Compound, Symmetry, System, Functional, Remark, Defect formation energy with EF halfway between the VBM and CBM [eV]
Ba5Bi2O10, Cc, "F on O's site, site 4a at 0.45 0.42 0.37, in equilibrium with the phases into which the crystal would decompose", r²SCAN with HSE06 band edges, -, -0.38
CdSbS2Cl, #62, "antimony monovacancy, in the growth that favours it most", r²SCAN with HSE06 band edges, further charges may be stable, 1.24
PbFCl-type NdSF, -, "sulfur on the fluorine site, in the growth that favours it most", r²SCAN with HSE06 band edges, further charges may be stable, 1.78
La3MgAlS7, P63, "F on S's site, site 6c at 0.1 0.58 0.27, in the growth that favours it most", r²SCAN with HSE06 band edges, further charges may be stable, 0.21
huntite-type holmium aluminum borate, -, "magnesium substitutional on aluminum, in the growth that favours it most", r²SCAN with HSE06 band edges, further charges may be stable, -0.36
boron subphosphide, #166, "nitrogen substitutional on phosphorus, in the growth that favours it most", r²SCAN with HSE06 band edges, -, 1.93
GaAlSb2, #115, "aluminum on the gallium site, in the growth that favours it most", r²SCAN+rVV10 with HSE06 band edges, -, 0.01
DyBi2O4I, P4/mmm, "Pb on Bi's site, in the growth that favours it most", r²SCAN with HSE06 band edges, -, 0.26